At the LAK on r²SCAN geometries level, an O atom (bonded to 1 Ga and 2 Zn; to 1 Ga and 3 Zn without the defect; 3.80 Å from the defect) at interstitial H (charge +1; as a hydroxyl; nearest metals Ga at 2.2 Å, Ga at 2.4 Å, Ga at 2.6 Å, Ga at 3.1 Å and Zn at 3.3 Å) in amorphous Ga-Zn-O with Ga:Zn = 2:1 (remark: such values missed their lab check; a learned potential made the glass) shows a quadrupole coupling C_Q of ¹⁷O of 4.43 MHz.